{"compound": "Hf3ZrS8", "space_group": "R-3m", "method": "r2SCAN+rVV10", "conduction-band effective mass [m0]": 0.57}
{"compound": "YSc(AsO4)2", "space_group": "I-4m2, tetragonal", "method": "r²SCAN", "conduction-band effective mass [m0]": 0.61}
{"compound": "CaMn(CO3)2", "space_group": "R-3, rhombohedral", "method": "r2SCAN+U", "conduction-band effective mass [m0]": 1.70}
{"compound": "CaSb2F8", "space_group": "C2/m, monoclinic", "method": "r2SCAN+rVV10", "conduction-band effective mass [m0]": 0.82}
{"compound": "SrCr2F6", "space_group": "C2/m, monoclinic", "method": "r2SCAN+U", "conduction-band effective mass [m0]": 19.00}
{"compound": "BiInF4", "space_group": "I41/amd, tetragonal", "method": "r²SCAN", "conduction-band effective mass [m0]": 0.66}
{"compound": "C2H5N3NaO4PS", "space_group": "P-1, triclinic", "method": "r2SCAN+rVV10", "conduction-band effective mass [m0]": 4.80}
{"compound": "KCoTiS3", "space_group": "P21/m", "method": "r²SCAN", "conduction-band effective mass [m0]": 1.10}
{"compound": "C17H12O5", "space_group": "P21, monoclinic", "method": "r2SCAN+rVV10", "conduction-band effective mass [m0]": 10.00}
{"compound": "Sr3EuCl8", "space_group": "I4/mmm, tetragonal", "method": "r2SCAN+rVV10", "conduction-band effective mass [m0]": 0.79}
{"compound": "Na3Rh(NO2)6", "space_group": "R-3m, rhombohedral", "method": "r²SCAN", "conduction-band effective mass [m0]": 8.70}
{"compound": "LaNdCu2O4", "space_group": "P-3m1, trigonal", "method": "r²SCAN", "conduction-band effective mass [m0]": 0.88}